* H_i at the NiSi(212)/Si(001) interface, sheet concentration of 1.69×10¹⁴ atoms/cm²: DFT-HSE06 (remark: a nearly equal site gives another shift; an idealized interface; the same calculation in r2SCAN failed its lab check) change in the conduction-band Schottky barrier with dopant segregation (doped − undoped) 0.05 eV
* amorphous Al0.6Zr0.4O1.7 on single-layer MoSe2: r2SCAN with hybrid band edges (remark: a learned potential made the glass; this method failed its lab check) electron barrier from MoSe2 into Al0.6Zr0.4O1.7 1.943 eV, hole barrier from MoSe2 into Al0.6Zr0.4O1.7 2.895 eV
* Ta2N(0001) (P-31m) on a TeO2(100) (P41212) substrate: r2SCAN+rVV10 closest atomic contact across the interface 1.98 Å, potential step due to the interface dipole 1.29 eV
* Pt(111) on Ta2O5(111) (B-type pentoxide structure): r2SCAN+rVV10 (remark: this method failed a lab check: a work of adhesion's change between two substrates) work of separation (WoS) 1.02 J/m^2, adhesion energy Wad (capped at twice the metal's surface energy) 1.02 J/m^2, Young–Dupré contact angle 121 degrees
* CuI(110) (F-43m)/ZnTe(110) (F-43m) interface: r2SCAN+rVV10 with HSE06 band edges (remark: not checked against measurements) hole barrier from CuI into ZnTe -0.07 eV, electron barrier from ZnTe into CuI 0.45 eV
* Al in place of Si at the interface of SiO2 on Si(001), model with a dimer, 1.69×10¹⁴ per cm²: DFT-r2SCAN (remark: includes band bending; an idealized interface; this method failed its lab check) ΔV_dopant (electron energy, SiO2 − Si) 0.77 eV
* crystalline MoNb/amorphous ZrO2 stack, with 4.5 O/nm² at the interface: DFT-r2SCAN (remark: a learned potential made the glass; this method failed its lab check) EWF 3.933 eV
* LaB6/Ga2AsP(110) interface: r2SCAN with HSE06 band edges (remark: this method failed its lab check) n-type Schottky barrier 0.95 eV, p-type Schottky barrier 0.86 eV
* Te_Si substitutional impurity at the TiSi(101)∥Si(001) interface, sheet concentration of 1.69×10¹⁴ atoms/cm²: DFT-HSE06 (remark: a nearly equal site gives another shift; a lone dopant may differ; an idealized interface; the same calculation in r2SCAN failed its lab check) interface segregation energy with respect to a bulk-like site in TiSi -1.61 eV, relative solute energy in bulk TiSi (solute in bulk Si taken as zero) 0.20 eV, change in the conduction-band Schottky barrier with dopant segregation (doped − undoped) -0.04 eV
* Ru(0001) (P63/mmc) on a PrAlO3(0001) (R-3c) substrate: r2SCAN+rVV10 closest atomic contact across the interface 2.14 Å, potential step due to the interface dipole 1.44 eV
* InN(10-10) (P63mc)/C(100) (Fd-3m) interface, fit 3: r2SCAN+rVV10 with dielectric-dependent hybrid r2SCAN band edges (remark: this method missed its lab check) hole barrier from InN into C -0.26 eV, electron barrier from C into InN -5.06 eV
* Au(001)/Hf-ended orthorhombic perovskite-type SrHfO3(010) interface: r2SCAN+rVV10 equilibrium interfacial distance d0 2.36 Å